{"formula": "unsupported 5-cation-layer HfO2 (111) slab cleaved from the monoclinic P21/c phase", "case": "2 O replaced by NH on each surface per 49 Å² cell", "xc": "r2SCAN+rVV10", "remark": "not checked against measurements", "relative change in interlayer spacing from the bulk value for cation layers 1 and 2 (layer 1 at the surface, mean of the two faces) [%]": -1.5, "relative change in interlayer spacing from the bulk value for cation layers 2 and 3 (layer 1 at the surface, mean of the two faces) [%]": 0.1}
{"formula": "polar o-phase (Pca21) ZrO2 (111) film with 5 layers of metal ions and vacuum on both sides", "case": "1×2 slab, polar c axis, 1 added F⁻ at the positive face and as many F on O sites at the negative face per 92 Å² cell", "xc": "r2SCAN+rVV10", "remark": "not checked against measurements", "bulk-referenced out-of-plane strain between cation planes 1 and 2 (labeled from the face with positive bound polarization charge) [%]": 0.2, "bulk-referenced out-of-plane strain between cation planes 2 and 3 (labeled from the face with positive bound polarization charge) [%]": 0.2, "bulk-referenced out-of-plane strain between cation planes 3 and 4 (labeled from the face with positive bound polarization charge) [%]": 0.3, "bulk-referenced out-of-plane strain between cation planes 4 and 5 (labeled from the face with positive bound polarization charge) [%]": -0.2}
{"formula": "polar o-phase (Pca21) Hf0.5Zr0.5O2 (001) film with 6 layers of metal ions and vacuum on both sides", "case": "polar axis c, Hf and Zr in alternate planes, with 2 × (O replaced by NH) on each face per 26 Å² cell, faces named by its polarization as cut", "xc": "r2SCAN+rVV10", "remark": "not checked against measurements; the film left that phase as it relaxed, and what it became depends on the search", "bulk-referenced out-of-plane strain between cation planes 1 and 2 (labeled from the face with positive bound polarization charge) [%]": 0.5, "bulk-referenced out-of-plane strain between cation planes 2 and 3 (labeled from the face with positive bound polarization charge) [%]": 4.1, "bulk-referenced out-of-plane strain between cation planes 3 and 4 (labeled from the face with positive bound polarization charge) [%]": 3.7, "bulk-referenced out-of-plane strain between cation planes 4 and 5 (labeled from the face with positive bound polarization charge) [%]": 4.1, "bulk-referenced out-of-plane strain between cation planes 5 and 6 (labeled from the face with positive bound polarization charge) [%]": 0.5}